hybrid DFT (HSE06) run on C5H11CuNO7S (P21) finished: theoretical smallest valence-to-conduction band separation at the same k-point = 3.40 eV
hybrid DFT (HSE06) run on Rb3CePu3S8 (R-3m) finished: theoretical smallest valence-to-conduction band separation at the same k-point = 1.07 eV
r²SCAN+rVV10 run on Cs2Er2HfTe6 (C2/m) (remark: 4f levels left out) finished: theoretical smallest valence-to-conduction band separation at the same k-point = 1.58 eV, theoretical band gap in the presence of spin-orbit coupling = 0.76 eV, theoretical lowest direct bandgap including spin-orbit interaction = 1.21 eV
hybrid DFT (HSE06) run on BaLu2Si3O10 (P21/m) finished: theoretical smallest valence-to-conduction band separation at the same k-point = 6.58 eV, theoretical band gap in the presence of spin-orbit coupling = 6.54 eV